Computed values

r²SCAN+rVV10 predicts that AgHgZnGaSe4 (I-4, no. 82) has a magnetic moment of 0.00 μB per atom. r²SCANh gives Ba2BiVO6 (Cmc21, no. 36) a calculated band gap of 3.95 eV. r²SCAN+rVV10 gives AgIrTe4 (P2/m, no. 10) a shear modulus of 30 GPa and a Young's modulus of 73 GPa. r²SCAN gives ordered SrZr0.5Ti0.5N2 (P4mm, no. 99) a volume of 15.7 Å³ per atom. r²SCAN gives He at an interstitial site (He(i)) in CaNi9Al9 (R3m, no. 160) a change of the cell's net moment with one He atom added of 0.00 μB. r²SCAN+rVV10 gives Hg4Cd30Te (P1, no. 1) a magnetic moment of 0.00 μB per atom. r²SCAN predicts that BaMg4Si2 (P42/mnm, no. 136) has a volume of 23.8 Å³ per atom. r²SCAN gives LiMgHf2B5 (R3m, no. 160) a density of 6.95 g/cm³, an energy above competing phases of 20 meV/atom, a cohesive energy of 5.97 eV/atom and a states at Fermi level of 0.11 per eV per atom.